When ScGaCr2O6 [R3, #146] is calculated with r²SCAN+U, the rms displacement at 298 K (O, c) is 0.069 Å and the rms displacement at 298 K (O, perpendicular to c) is 0.064 Å.
When gadolinium orthogallate (GdGaO3) [Pnma, #62] is calculated with r2SCAN meta-GGA, the rms displacement at 298 K (O, a) is 0.074 Å, the rms displacement at 298 K (O, b) is 0.074 Å and the rms displacement at 298 K (O, c) is 0.073 Å.
When C14 MoBe2 [P63/mmc] is calculated with r2SCAN meta-GGA, the rms displacement at 298 K (Mo, c) is 0.047 Å, the rms displacement at 298 K (Mo, perpendicular to c) is 0.048 Å, the rms displacement at 298 K (Be, c) is 0.072 Å and the rms displacement at 298 K (Be, perpendicular to c) is 0.070 Å.
We ran r²SCAN+rVV10 on SrAl2Se2S2 [Cccm, #66] and found that its rms displacement at 298 K (Sr, a) is 0.130 Å, its rms displacement at 298 K (Sr, b) is 0.101 Å, its rms displacement at 298 K (Sr, c) is 0.111 Å, its rms displacement at 298 K (Al, a) is 0.081 Å, its rms displacement at 298 K (Al, b) is 0.107 Å and its rms displacement at 298 K (Al, c) is 0.108 Å.
When MgAlBO4 [Pnma] is calculated with r2SCAN meta-GGA, the rms displacement at 298 K (B, a) is 0.066 Å, the rms displacement at 298 K (B, b) is 0.060 Å, the rms displacement at 298 K (B, c) is 0.053 Å, the rms displacement at 298 K (O, a) is 0.064 Å, the rms displacement at 298 K (O, b) is 0.060 Å and the rms displacement at 298 K (O, c) is 0.058 Å.
We ran r²SCAN+rVV10 on Ba2Se3S [P1, #1] and found that its rms displacement at 298 K (Ba, a) is 0.128 Å, its rms displacement at 298 K (Ba, b) is 0.129 Å, its rms displacement at 298 K (Ba, c) is 0.119 Å, its rms displacement at 298 K (Se, a) is 0.139 Å, its rms displacement at 298 K (Se, b) is 0.129 Å and its rms displacement at 298 K (Se, c) is 0.139 Å.
We ran r2SCAN meta-GGA on Li4(OH)3Br [P21/m, #11] and found that its rms displacement at 298 K (Li, a) is 0.137 Å, its rms displacement at 298 K (Li, b) is 0.148 Å, its rms displacement at 298 K (Li, c) is 0.157 Å, its rms displacement at 298 K (O, a) is 0.125 Å, its rms displacement at 298 K (O, b) is 0.135 Å and its rms displacement at 298 K (O, c) is 0.144 Å.
When BaCaCuO3 [C2/m] is calculated with r2SCAN meta-GGA, the rms displacement at 298 K (Ba, a) is 0.073 Å, the rms displacement at 298 K (Ba, b) is 0.081 Å, the rms displacement at 298 K (Ba, c) is 0.080 Å, the rms displacement at 298 K (Ca, a) is 0.076 Å, the rms displacement at 298 K (Ca, b) is 0.088 Å and the rms displacement at 298 K (Ca, c) is 0.081 Å.
When Ag2HgSiS4 [I-42m, #121] is calculated with r2SCAN meta-GGA, the rms displacement at 298 K (S, c) is 0.131 Å and the rms displacement at 298 K (S, perpendicular to c) is 0.133 Å.
When Sr2MnGaO5 [Ima2, #46] is calculated with r²SCAN+U, the rms displacement at 298 K (Ga, a) is 0.065 Å, the rms displacement at 298 K (Ga, b) is 0.075 Å, the rms displacement at 298 K (Ga, c) is 0.074 Å, the rms displacement at 298 K (O, a) is 0.089 Å, the rms displacement at 298 K (O, b) is 0.088 Å and the rms displacement at 298 K (O, c) is 0.086 Å.
When Ba6N3HCl2 [P-3m1] is calculated with r²SCAN+rVV10, the rms displacement at 298 K (Cl, c) is 0.113 Å and the rms displacement at 298 K (Cl, perpendicular to c) is 0.135 Å.
We ran r²SCAN+rVV10 on AgCu2AsTe4 [I-42m] and found that its rms displacement at 298 K (Ag, c) is 0.150 Å, its rms displacement at 298 K (Ag, perpendicular to c) is 0.160 Å, its rms displacement at 298 K (Cu, c) is 0.150 Å, its rms displacement at 298 K (Cu, perpendicular to c) is 0.146 Å, its rms displacement at 298 K (As, c) is 0.108 Å and its rms displacement at 298 K (As, perpendicular to c) is 0.114 Å.
When SrLaFeSnO6 [Pc] is calculated with r²SCAN+U, the rms displacement at 298 K (Sr, a) is 0.078 Å, the rms displacement at 298 K (Sr, b) is 0.082 Å, the rms displacement at 298 K (Sr, c) is 0.079 Å, the rms displacement at 298 K (La, a) is 0.073 Å, the rms displacement at 298 K (La, b) is 0.077 Å and the rms displacement at 298 K (La, c) is 0.074 Å.
We ran r2SCAN meta-GGA on molybdenum hemicarbide (Mo2C) [P-31m, #162] and found that its rms displacement at 298 K (Mo, c) is 0.058 Å, its rms displacement at 298 K (Mo, perpendicular to c) is 0.059 Å, its rms displacement at 298 K (C, c) is 0.067 Å and its rms displacement at 298 K (C, perpendicular to c) is 0.061 Å.
We ran r2SCAN meta-GGA on HfB2O5 [P21/c, #14] and found that its rms displacement at 298 K (O, a) is 0.059 Å, its rms displacement at 298 K (O, b) is 0.062 Å and its rms displacement at 298 K (O, c) is 0.061 Å.
When HfTiO4 [P-1] is calculated with r2SCAN meta-GGA, the rms displacement at 298 K (O, a) is 0.076 Å, the rms displacement at 298 K (O, b) is 0.075 Å and the rms displacement at 298 K (O, c) is 0.076 Å.
We ran r2SCAN meta-GGA on MgZn3Se4 [I-42m] and found that its rms displacement at 298 K (Mg, c) is 0.115 Å, its rms displacement at 298 K (Mg, perpendicular to c) is 0.114 Å, its rms displacement at 298 K (Zn, c) is 0.114 Å, its rms displacement at 298 K (Zn, perpendicular to c) is 0.115 Å, its rms displacement at 298 K (Se, c) is 0.099 Å and its rms displacement at 298 K (Se, perpendicular to c) is 0.100 Å.
We ran r2SCAN meta-GGA on BaGa2Ge2O8 [P21/c] and found that its rms displacement at 298 K (Ba, a) is 0.093 Å, its rms displacement at 298 K (Ba, b) is 0.091 Å, its rms displacement at 298 K (Ba, c) is 0.110 Å, its rms displacement at 298 K (Ga, a) is 0.086 Å, its rms displacement at 298 K (Ga, b) is 0.081 Å and its rms displacement at 298 K (Ga, c) is 0.089 Å.
We ran r2SCAN meta-GGA on Sr2GeAsN [P21/m, #11] and found that its rms displacement at 298 K (Sr, a) is 0.099 Å, its rms displacement at 298 K (Sr, b) is 0.109 Å, its rms displacement at 298 K (Sr, c) is 0.110 Å, its rms displacement at 298 K (Ge, a) is 0.094 Å, its rms displacement at 298 K (Ge, b) is 0.099 Å and its rms displacement at 298 K (Ge, c) is 0.090 Å.
We ran r2SCAN meta-GGA on Ba2SrIn2O6 [I4/mmm, #139] and found that its rms displacement at 298 K (Ba, c) is 0.082 Å, its rms displacement at 298 K (Ba, perpendicular to c) is 0.095 Å, its rms displacement at 298 K (Sr, c) is 0.080 Å, its rms displacement at 298 K (Sr, perpendicular to c) is 0.078 Å, its rms displacement at 298 K (In, c) is 0.074 Å and its rms displacement at 298 K (In, perpendicular to c) is 0.067 Å.
We ran r2SCAN meta-GGA on Er3NiAl3Ge2 [P-62m, #189] and found that its rms displacement at 298 K (Er, c) is 0.070 Å, its rms displacement at 298 K (Er, perpendicular to c) is 0.072 Å, its rms displacement at 298 K (Ni, c) is 0.073 Å, its rms displacement at 298 K (Ni, perpendicular to c) is 0.087 Å, its rms displacement at 298 K (Al, c) is 0.081 Å and its rms displacement at 298 K (Al, perpendicular to c) is 0.080 Å.
We ran r²SCAN+rVV10 on NiAs-type lanthanum monoiodide and found that its rms displacement at 298 K (La, c) is 0.081 Å, its rms displacement at 298 K (La, perpendicular to c) is 0.093 Å, its rms displacement at 298 K (I, c) is 0.089 Å and its rms displacement at 298 K (I, perpendicular to c) is 0.093 Å.
We ran r²SCAN+U on VSiF6 [R-3, #148] and found that its rms displacement at 298 K (V, c) is 0.078 Å, its rms displacement at 298 K (V, perpendicular to c) is 0.082 Å, its rms displacement at 298 K (Si, c) is 0.075 Å, its rms displacement at 298 K (Si, perpendicular to c) is 0.079 Å, its rms displacement at 298 K (F, c) is 0.108 Å and its rms displacement at 298 K (F, perpendicular to c) is 0.106 Å.
When LiBeBO3 [P-1, #2] is calculated with r2SCAN meta-GGA, the rms displacement at 298 K (Li, a) is 0.093 Å, the rms displacement at 298 K (Li, b) is 0.098 Å, the rms displacement at 298 K (Li, c) is 0.116 Å, the rms displacement at 298 K (Be, a) is 0.073 Å, the rms displacement at 298 K (Be, b) is 0.072 Å and the rms displacement at 298 K (Be, c) is 0.093 Å.